Computed values

Compound; Space group; Method; Result
Pd2P4SO11; P2; r2SCAN; "mean distance from O to its nearest neighbour 1.529 Å; mean distance from S to its nearest neighbour 2.060 Å"
Ba2HgSOBr2; Cm; HSE06; "mean distance from O to its nearest neighbour 2.019 Å; mean distance from S to its nearest neighbour 2.290 Å"
Li2H6S3O; Cm; HSE06+D3; "mean distance from O to its nearest neighbour 0.963 Å; mean distance from S to its nearest neighbour 1.355 Å"
Ca2S3O3; C2; r2SCAN; "mean distance from O to its nearest neighbour 1.653 Å; mean distance from S to its nearest neighbour 1.708 Å"
double perovskite NaLa2TaO6; -; r2SCAN; mean distance from O to its nearest neighbour 1.993 Å
Ag2CO3; P21/m; r2SCAN; mean distance from O to its nearest neighbour 1.287 Å